1. MAX-phase GaV2C, (0001)-plane biaxial strain: +1.5%: r2SCAN calculated Eg 0.00 eV
2. Ti3C2 (space group R-3m): r²SCAN+rVV10 calculated Eg 0.00 eV
3. NiPt2Mo (space group P4/mmm): HSE12s calculated Eg 0.00 eV
4. IrPbRbH6 (space group F-43m): LC-ωPBE calculated Eg 7.86 eV
5. IrCaRbH6 (space group F-43m): HSE06 calculated Eg 4.42 eV
6. Ca2RbCl5 (space group Immm), sheared by +1.2% between the [010] and [100] axes: LAK calculated Eg 5.43 eV
7. hafnium disulfide (space group R-3m): evGW0@PBEsol (remark: doubtful: the step to a band edge, which was taken from another method's bands, may not hold here) calculated Eg 2.01 eV [observed: HfS2 (P-3m1): band gap 1.96 eV (n-type)]
8. BaZnO2 (space group Cmcm), -1.5% biaxial strain in the (001) plane, other dimensions held: M06-SX calculated Eg 4.39 eV
9. Al4ZrHf7 (space group Cm): HISS calculated Eg 0.00 eV
10. V2CSi (space group Pmn21): PBEsol calculated Eg 0.00 eV
11. Cd3ZnSe3Te (space group Cm), +1.5% uniaxial strain along [100]: DD-RSH-CAM calculated Eg 1.67 eV
12. SnSTe (space group F-43m): LAK calculated Eg 0.15 eV